Compound & Symmetry & Method & Result \\
\hline
C6Cl4BrNO & P21 & rVV10 & formation energy 0.0 eV per atom \\
monoclinic C$_2$H$_{10}$N$_2$OTe$_3$W & P2$_1$/c, No. 14 & rVV10 & bulk modulus 17 GPa \\